Computed values

Within DFT-PBEsol, Ga3InAs3Sb (space group Cm) is found to have a ΔE_f of -0.20 eV per atom.

Within LAK, SnHfS4 (space group P2/m) (remark: doubtful: it includes the strain energy of another functional's geometry) is found to have a ΔE_f of -1.12 eV per atom.

Within SevenNet-0+D3(BJ) (machine-learned potential), SnGeSi2O8 (space group C2) is found to have a ΔE_f of -2.19 eV per atom.

Within DFT (LDA), Sn2CdMnCu4S8 (space group Amm2) is found to have a ΔE_f of -0.46 eV per atom.